DFT results

[r2SCAN+D3(BJ)] PbMnBr₄ (space group P2/m), sheet, 3 layers: ionization energy = 6.7 eV
[DFT (PBEsol)] BeGeN₂ (space group Pna2₁), (100) slab, 12.9 Å film: ionization energy = 5.6 eV
[HLE17] SnGeSe₂, sheet: ionization energy = 5.5 eV
[DFT (PBEsol)] TiGeTe₄, sheet: ionization energy = 4.4 eV
[HSE06+D3] VPt3S4Se4 (space group Pm), sheet, 2 layers (remark: doubtful): ionization energy = 6.1 eV
[DFT-LDA] HfZr₃S₈ (space group R3̄m), sheet, 1 layer: ionization energy = 6.4 eV
[HISS+SOC] BaCa₃Ge₂ (space group Pmc2₁), (010) slab, 9.0 Å film: ionization energy = 2.9 eV
[HSE06 hybrid DFT] In₂Al₃P₂As₃ (space group Imm2), (100) slab, 6.1 Å film: ionization energy = 5.5 eV
[DFT-LDA] InAl₂P₂Sb (space group Imm2), (100) slab, 12.3 Å film: ionization energy = 5.1 eV
[HSE06 hybrid DFT] Mn₂CoO₆, sheet: ionization energy = 9.6 eV
[DFT (PBEsol)] Cd₄SnS₄Se (space group R3m), (112̄0) slab, 3.9 Å film: ionization energy = 5.9 eV
[rVV10] GaAlSe₃ (space group Cmc2₁), sheet, 3 layers: ionization energy = 6.0 eV